DFT results

α-cristobalite SiO2(101) terminated by 4.9 non-geminal single silanol groups per nm², reaction O-Cu(dmap)* + N2H4 → O-Cu(NHNH2)* + Hdmap (co-reactant's ligand exchange; following O-H* + Cu(dmap)2 → O-Cu(dmap)* + Hdmap; the grafted Cu is bonded to one O and one OH of the surface; dmap = 1-dimethylamino-2-propoxo), lateral cell area of 1.63 nm²
functional: HSE06-D3(BJ)//r2SCAN+rVV10
remark: not checked against measurements; the reference surface relaxed to a lower form
reactant adsorption energy (negative if bound): -0.91 eV
reaction energy after desorption of the gaseous product, relative to the separated reactants: 1.08 eV
energy of reaction from isolated reactants to isolated products, at the best site identified: 0.72 eV
reaction energy ΔE, separated reactants → adsorbed products (before desorption): 0.07 eV
energy of desorption of the gaseous product: 1.00 eV

fluorine-passivated Si(100)-2×1 surface with one fluorine atom on each dimer atom, etch step Cl2(g) → Cl (on a further Si and a further Si) + Cl (on the site's own Si), with the surface's Si-Si parted (the first reaction of Cl2 near the Si-Si back bond of (*Si)2SiF2; once the site has reacted with 1 F2), 1.18 nm² slab model
functional: r2SCAN+rVV10
remark: not checked against measurements
E_ads of the reactant (negative if bound): -0.23 eV
energy change on forming the product from the separated reactants: -1.38 eV

clean Ge(111)-2×2 with adatoms, reaction GeH3CH3(g) → GeH2CH3* + H* (dissociative adsorption; GeH2CH3 goes to the Ge rest atom and H to the Ge adatom) at an adatom and the nearest rest atom (bare Ge and bare Ge), 1.66 nm² cell
functional: r2SCAN+rVV10
remark: not checked against measurements
reactant adsorption energy (negative if bound): -0.31 eV
E(product) − E(separated reactants): -1.11 eV